First-principles data

Task: estimate the r²SCAN result for MgZn<sub>2</sub>Se<sub>3</sub> (space group Cc, monoclinic).
Answer: Se a-axis RMS displacement at 298 K 0.102 Å, RMS atomic displacement (Se, b axis, 298 K) 0.102 Å and Se c-axis RMS displacement at 298 K 0.105 Å

Task: estimate the r²SCAN result for CaLa<sub>2</sub>GeO<sub>6</sub> (space group R-3, rhombohedral).
Answer: wavenumber of the most intense infrared band 370 cm^-1, intensity of the strongest IR band 3570 km/mol, IR intensity summed over all modes 8651 km/mol and frequency of the highest polar LO mode 663 cm^-1